First-principles data

baddeleyite-type HfO2, F substituting for O adjacent to F substituting for O, charge -1, spin 1/2, on the O site with 3 Hf at a mean 2.08 Å and the O site with 3 Hf at a mean 2.08 Å, about C1 symmetry, nucleus: F with 3 Hf at 2.23 to 2.33 Å, 1 F at 2.28 Å and 2 O at 2.53 to 2.54 Å, part of the defect, 2.23 Å from the atom with the most spin; HSE06 (remark: in a test radical the isotropic part was over 25% off the all-electron value); Fermi contact hyperfine constant for ¹⁹F: 15.9 MHz; anisotropic ¹⁹F hyperfine constant b (A∥ = a + 2b): 15.2 MHz
quartz (SiO2) (P3_221), F interstitial adjacent to a F interstitial, charge -1, spin 1/2, about C1 symmetry, nucleus: F with 1 Si at 1.66 Å, part of the defect, 3.49 Å from the atom with the most spin; DD-PBE0 on HSE06 geometries (remark: this charge is never the stable one; HSE06, which gave the structure, may spread the hole too far); Fermi contact hyperfine constant for ¹⁹F: -0.34 MHz; anisotropic ¹⁹F hyperfine constant b (A∥ = a + 2b): 9.84 MHz; net spin within the atom's Voronoi cell: 0.004 electrons
4H-SiC (P6_3mc), F substituting for C adjacent to an O interstitial, 4H polytype, charge 0, spin 1/2, on the quasi-cubic site of C, about Cs symmetry, nucleus: F with 2 Si at 1.77 Å, part of the defect, 1.77 Å from the atom with the most spin; PBEsol on HSE06 geometries (remark: probably depends on the cell's size; in a test radical the isotropic part was over 25% off the all-electron value); Fermi contact hyperfine constant for ¹⁹F: 491 MHz; anisotropic ¹⁹F hyperfine constant b (A∥ = a + 2b): 9.30 MHz